Simulation summary

amorphous HfAl2O5, reaction Al-O + H2 → Al-H + H-O of one molecule with one Al-O bond, at one 1.73 Å bond picked for a low product, with the attacked Al bonded to 4 O, and the leaving O to 3 Al at angles of 116° and 125° to the bond, at the transition state by r2SCAN+rVV10 (remark: a learned potential made the glass; the attacked bond doesn't fully break) -> QTAIM charge of the attacked Al center 2.48 e, Bader charge on the leaving O atom -1.53 e, atoms-in-molecules (AIM) net charge of the molecule's attacking hydrogen -0.56 e, Bader charge q(H) of the transferred atom 0.46 e